{"compound": "trigonal CsLiZrF6", "space_group": "P312, trigonal", "method": "r2SCAN+rVV10", "atomic volume [Å³/atom]": 18.2}
{"compound": "hexagonal PtIr2Cu3", "space_group": "P-6m2, hexagonal", "system": "(0001)-plane biaxial strain: +2.25%", "method": "DFT-HSE06", "atomic volume [Å³/atom]": 13.8}
{"compound": "orthorhombic CsKAgF5", "space_group": "Pmmm, orthorhombic", "method": "DFT-r2SCAN", "ΔHf [eV atom⁻¹]": -2.14}
{"compound": "KHg2InSe4", "space_group": "I222", "system": "+1.5% shear strain between [100] and [010]", "method": "DFT-r2SCAN", "E_strained − E_unstrained [meV per atom]": 0.302, "shear stress [GPa]": 0.206}